* single CO molecule on freestanding single-layer 1H-MoS$_{2}$ with a one-ring pore removing three Mo and three S columns: RPBE-D3(0) on r2SCAN+rVV10 geometries (remark: r2SCAN+rVV10 missed its lab check on the few such cases measured; the empty sheet may be in a higher spin state; the molecule can also react with the sheet) physical adsorption energy (negative = energetically favorable) -0.114 eV